hydroxylated α-Al2O3 (0001) with a bridging OH density of 15.3 nm⁻², reaction O-H* + ZrI4 → O-ZrI3* + HI (first ligand exchange), simulation box cross-sectional area: 1.37 nm2 by r2SCAN+rVV10 → Zr–O interatomic distance for the new bond in the product structure 1.97 Å